DFT results

Compound & System & Method & Vertical offset of B above the highest atoms of the clean substrate [Å] & Shortest B–Al distance [Å] & Shortest B–Cu distance [Å] & Bader charge of the boron atom [e] \\
\hline
subsurface interstitial B under the Al-terminated θ-CuAl2(001) surface & 1.4 B atoms/nm², most stable site 2.15 to 5 Å deep & rev-vdW-DF2 & -3.47 & 2.07 & 2.36 & -2.48 \\